{"formula": "rhombohedral alite (tricalcium silicate)", "case": "-3.6% (10-10) biaxial strain", "xc": "DD-RSH-CAM", "theoretical E_gap [eV]": 6.63}
{"formula": "BaLaCu2Bi2", "sg": "P-3m1", "xc": "r²SCAN", "remark": "without LO-TO splitting", "top zone-centre optical mode [cm⁻¹]": 164}
{"formula": "Pb2Sn2CdTe5", "sg": "P3m1", "xc": "SevenNet-l3i5 (machine-learned potential)", "V/N [Å3/atom]": 35.1}
{"formula": "Sn5Ge4Si", "sg": "Imm2", "case": "P = 4 GPa", "xc": "vdW-DF-C09", "V/N [Å3/atom]": 27.1}
{"formula": "MgLa2ZrO6", "sg": "C2/m", "xc": "DD-RSH-CAM", "theoretical Eg (direct) [eV]": 6.907}
{"formula": "MgSc2HfO6", "sg": "R-3", "xc": "TM", "V/N [Å3/atom]": 12.0}
{"formula": "SrFe2S4", "sg": "I4/m", "xc": "HSE03", "remark": "doubtful", "electron band mass [mₑ]": 1.17}
{"formula": "MgCd3SSe3", "sg": "R3m", "xc": "PET-OMat-S (machine-learned potential)", "ΔEf [eV/atom]": -0.78}
{"formula": "Zr2RhNiCu2Al2", "sg": "P-4m2", "xc": "PET-OMat-S (machine-learned potential)", "remark": "doubtful: the cell is unstable against strain in DFT", "bulk modulus K [GPa]": 143}
{"formula": "CsVOBrCl3", "sg": "P1", "case": "+1% (100) biaxial strain", "xc": "PBEsol", "V/N [Å3/atom]": 28.3}
{"formula": "YGa4N5", "sg": "I4/m", "xc": "r²SCAN", "crystal density [g/cm³]": 6.850, "mean NN distance [Å]": 2.029, "a [Å]": 6.791, "c lattice constant [Å]": 4.602, "mean distance d_avg of the 6 nearest atoms from the Y site [Å]": 2.304}
{"formula": "YPd2Al", "sg": "P63/mmc", "case": "+1.12% shear strain between [11-20] and [1-100]", "xc": "PET-OMAD-S (machine-learned potential)", "elastic strain energy [meV atom⁻¹]": 0.272, "shear component of the stress tensor [GPa]": 0.428}
{"formula": "LiMgSb", "sg": "P63mc", "xc": "PET-OMat-S (machine-learned potential)", "ΔEf [eV/atom]": -0.49}
{"formula": "Mg3WP3", "sg": "Cmcm", "xc": "r²SCAN", "crystal density [g/cm³]": 4.496, "mean NN distance [Å]": 2.477, "a [Å]": 9.761, "b lattice parameter [Å]": 10.39, "c lattice constant [Å]": 5.095, "mean distance d_avg of the 6 nearest atoms from the P site [Å]": 2.603}
{"formula": "V2B3", "sg": "Cmcm", "case": "+3% uniaxial strain along [100]", "xc": "PBEsol", "near-Fermi-level density of states (DOS, window half-width ≈ 0.2 eV) [states/eV per atom]": 0.406, "elastic strain energy [meV atom⁻¹]": 10.16, "applied uniaxial stress (σ > 0 for tension) [GPa]": 13.02}
{"formula": "ScZn2SbO6", "sg": "R3", "case": "+2.4% [0001] uniaxial strain", "xc": "MACE-MPA-0 (machine-learned potential)", "elastic strain energy [meV atom⁻¹]": 3.692, "applied uniaxial stress (σ > 0 for tension) [GPa]": 4.269}
{"formula": "SrThCl6", "sg": "R-3", "xc": "r²SCAN", "frequency of the lowest Γ-point optical mode (negative values denote imaginary frequencies) [cm⁻¹]": 52.01, "orientationally averaged electronic relative permittivity εr,∞": 2.763, "static refractive index n(0) averaged over directions": 1.662, "birefringence Δn (ne − no)": 0.008}
{"formula": "WAu3", "sg": "Pmmm", "xc": "HSE06", "theoretical E_gap [eV]": 0.00}
{"formula": "Sc2ZnAl3", "sg": "R-3m", "xc": "SCAN", "remark": "doubtful: it includes the strain energy of another functional's geometry", "ΔEf [eV/atom]": -0.53}
{"formula": "TaNb3C2As2", "sg": "P3m1", "xc": "PET-OMat-S (machine-learned potential)", "bulk modulus K [GPa]": 202}
{"formula": "BiAuTe2", "sg": "R-3m", "xc": "PET-OMat-S (machine-learned potential)", "elastic constant C44 [GPa]": 6.06, "Poisson's ratio from the Hill-averaged bulk and shear moduli": 0.380}
{"formula": "RhPd2Sn", "sg": "P4/mmm", "xc": "PBEsol", "theoretical E_gap [eV]": 0.00}
{"formula": "W2RuPt", "sg": "I4/mmm", "xc": "SevenNet-l3i5 (machine-learned potential)", "ΔEf [eV/atom]": -0.12}
{"formula": "RbAu3Se2", "sg": "P-3m1", "xc": "PBEsol+D3(BJ)", "remark": "doubtful: it relaxed to a cell whose proportions differ from the given one's by over 8%", "ΔEf [eV/atom]": -0.28}
{"formula": "Mg2Hg2Se3Te", "sg": "R3m", "case": "+2% biaxial strain in the (11-20) plane", "xc": "PBEsol", "elastic strain energy [meV atom⁻¹]": 4.908, "average of the two in-plane principal stresses (tension taken as positive) [GPa]": 1.366}
{"formula": "TiRuAl2", "sg": "P4/mmm", "xc": "LDA", "V/N [Å3/atom]": 14.3}
{"formula": "RbLiHgSe2", "sg": "I-4m2", "xc": "PBEsol", "theoretical E_gap [eV]": 0.67}
{"formula": "osbornite (titanium nitride)", "case": "+1.5% (001) biaxial strain", "xc": "r²SCAN", "resistivity ρ at 300 K [micro-ohm cm]": 19.4, "observed": "unstrained TiN (face-centred cubic, Fm-3m): resistivity 25 μΩ cm (298 K)"}
{"formula": "rhombohedral Ba2BiSbO6", "case": "+2% (0001) biaxial strain", "xc": "r²SCAN", "static εr": 35.1}
{"formula": "Ni4ZnAs3", "sg": "P-6m2", "xc": "PBEsol", "V/N [Å3/atom]": 13.7}
{"formula": "SrCa2In2As4", "sg": "C2/m", "xc": "HSE06", "average nearest-neighbor distance around Sr (CN = 5) [Å]": 3.175, "average nearest-neighbor distance around Ca (CN = 5) [Å]": 3.014}
{"formula": "Ti3PtS4Se2Te2", "sg": "P1", "case": "using the Sn3PtS4Se2Te2 cell parameters", "xc": "B3PW91", "remark": "doubtful: a control may not isolate what it is meant to, or may not be quite as described", "theoretical E_gap [eV]": 1.41}